Computed values

RuCoGeSi, (100) film, about 14 Å thick (on the ordered crystal's own axes), with Pb for the outermost Ge by DFT (PBEsol) → net moment 0.07 μB/atom